Simulation summary

Ag2Cr2S6V [#12] | r²SCAN shifted to the HSE06 gap | calculated onset above band gap 0.22 eV | onset of direct absorption at 10 per μm 1.50 eV | direct absorption at 589 nm 10 per μm | efficiency of an ideal solar cell 0.5 μm thick by direct absorption 26.5 %
Tl2PtI4 [P4/mmm] | r²SCAN+rVV10 shifted to the HSE06 gap | calculated onset above band gap 1.54 eV | onset of direct absorption at 10 per μm 3.49 eV | direct absorption at 589 nm 0.030 per μm | efficiency of an ideal solar cell 0.5 μm thick by direct absorption 3.7 %
Rb2SnTe2S [P-1] | r²SCAN+rVV10 shifted to the HSE06 gap | calculated onset above band gap 0.25 eV | onset of direct absorption at 10 per μm 2.86 eV | direct absorption at 589 nm 0.00 per μm | efficiency of an ideal solar cell 0.5 μm thick by direct absorption 9.4 %
LiSc2NbN4 [Fmm2] | r²SCAN shifted to the HSE06 gap | calculated onset above band gap 0.56 eV | onset of direct absorption at 10 per μm 2.91 eV | direct absorption at 589 nm 0.42 per μm | efficiency of an ideal solar cell 0.5 μm thick by direct absorption 13.1 %